Simulation summary

Ag2ScInS4 [P2/m], (110) surface, slab: large; the study of adsorption in HSE06+D4 (starting from r2SCAN+rVV10's structures); HSE06-D4 adsorption energy of CO: -0.62 eV
half-Heusler ThPtSn, (100) face, slab: large; the study of adsorption in HSE06+D4 (starting from r2SCAN's structures); HSE06-D4 adsorption energy of CO: -1.21 eV
NiSe6I2 [#2], (111) face; the study of adsorption in HSE06+D4 (starting from r2SCAN+rVV10's structures); HSE06-D4 adsorption energy of CO: -0.16 eV
Ba2ZnP2 [#72], (010) face; the study of adsorption in HSE06+D4 (starting from r2SCAN's structures); HSE06-D4 adsorption energy of CO: -0.63 eV
NaAg2AlF6 [#14], (001) face, slab: large; the study of adsorption in HSE06+D4 (starting from r2SCAN+rVV10's structures); HSE06-D4 adsorption energy of CO: -0.72 eV
BaSc2Te4 [#63], (130) face; the study of adsorption in HSE06+D4 (starting from r2SCAN's structures); HSE06-D4 adsorption energy of CO: -0.76 eV
PdSiSe3 [#58], (001) face, slab: large; the study of adsorption in HSE06+D4 (starting from r2SCAN+rVV10's structures); HSE06-D4 adsorption energy of CO: -0.81 eV
YSc2Ge6SbTe12 [#12], (110) face, slab: large; the study of adsorption in HSE06+D4 (starting from r2SCAN+rVV10's structures); HSE06-D4 adsorption energy of CO: -0.83 eV
PrCuS2 [#14], (102) face; the study of adsorption in HSE06+D4 (starting from r2SCAN+rVV10's structures); HSE06-D4 adsorption energy of CO: -0.47 eV
Zn3TeS2 [#9], (010) face; the study of adsorption in HSE06+D4 (starting from r2SCAN's structures); HSE06-D4 adsorption energy of CO: -0.37 eV
K2Ag8MnAl5F28 [#3], (010) face; the study of adsorption in HSE06+D4 (starting from r2SCAN+rVV10's structures) (remark: on one of two sides that nearly tie); HSE06-D4 adsorption energy of CO: -0.87 eV
BeGa2Se4 [#121], (103) face; the study of adsorption in HSE06+D4 (starting from r2SCAN+rVV10's structures); HSE06-D4 adsorption energy of CO: -0.76 eV
ZnBeTe2 [#122], (110) face, slab: large; the study of adsorption in HSE06+D4 (starting from r2SCAN+rVV10's structures); HSE06-D4 adsorption energy of CO: -0.86 eV
TmMoO4Br [#12], (001) face; the study of adsorption in HSE06+D4 (starting from r2SCAN's structures); HSE06-D4 adsorption energy of CO: -0.54 eV; HSE06-D4 adsorption energy of H2O: -1.01 eV; adsorption energy of CO relative to that of H2O at the HSE06-D4 level: 0.47 eV
Ag2CdSiSe2S2 [#5], (100) face; the study of adsorption in HSE06+D4 (starting from r2SCAN's structures); HSE06-D4 adsorption energy of CO: -0.28 eV
BaHfSe3 [Pnma], (101) surface; the study of adsorption in HSE06+D4 (starting from r2SCAN+rVV10's structures); HSE06-D4 adsorption energy of CO: -0.39 eV
PdCu47Ge6 [#1], (001) face; the study of adsorption in HSE06+D4 (starting from r2SCAN's structures); HSE06-D4 adsorption energy of CO: -0.75 eV
Mg4HfTi3N8 [#12], (221) face; the study of adsorption in HSE06+D4 (starting from r2SCAN+rVV10's structures); HSE06-D4 adsorption energy of CO: -0.93 eV
AgAlHfSe4 [P4122], (110) surface, slab: large; the study of adsorption in HSE06+D4 (starting from r2SCAN's structures); HSE06-D4 adsorption energy of CO: -0.88 eV
NaCuReCl6 [P21], (001) surface, slab: large; the study of adsorption in HSE06+D4 (starting from r2SCAN+rVV10's structures); HSE06-D4 adsorption energy of CO: -0.76 eV
Y3Pt4Al7 [#12], (112) face; the study of adsorption in HSE06+D4 (starting from r2SCAN's structures); HSE06-D4 adsorption energy of CO: -1.43 eV
W9Se6S11 [C2/m], (001) surface, slab: large; the study of adsorption in HSE06+D4 (starting from r2SCAN+rVV10's structures); HSE06-D4 adsorption energy of CO: -1.00 eV
Sc2Te3 [#163], (11-22) face; the study of adsorption in HSE06+D4 (starting from r2SCAN's structures); HSE06-D4 adsorption energy of CO: -0.77 eV